DFT results

Y5NiPb3 (space group P63/mcm), neutral Y-on-Pb antisite, 36-atom cell; SG4; D(E) averaged from about 0.4 eV below to about 0.4 eV above E$_{F}$ 0.826 states/eV per atom
La$_{10}$In$_{3}$Sb$_{3}$ (space group P$\bar{6}$2m), neutral antimony vacancy (V$_{\mathrm{Sb}}$), 32-atom cell; r2SCAN meta-GGA; D(E) averaged from about 0.4 eV below to about 0.4 eV above E$_{F}$ 1.107 states/eV per atom
SrCuO$_{2}$ (space group Cmcm), substitutional sulfur on the oxygen site (S$_{\mathrm{O}}$) (3-fold site), 1 in 16; HISS; D(E) averaged from about 0.4 eV below to about 0.4 eV above E$_{F}$ 0.093 states/eV per atom
Ca$_{2}$Ga$_{2}$Al$_{5}$ (space group P4/mmm), substitutional tin on the gallium site (Sn$_{\mathrm{Ga}}$), 1 in 8; r2SCAN+SOC; D(E) averaged from about 0.4 eV below to about 0.4 eV above E$_{F}$ 0.310 states/eV per atom